We ran r2SCAN+rVV10 on a single B adatom on the Al(110) surface and found that its minimum adatom–Al distance in the ground-state adsorption geometry is 2.17 angstrom, its had at the global-minimum site (zero at the clean surface's outermost atom) is 0.59 angstrom, its Bader charge at the most stable site is -3.24 e and its adatom local spin magnetic moment, magnitude, by Hirshfeld analysis at the energetically most favourable site is 0.00 Bohr magnetons.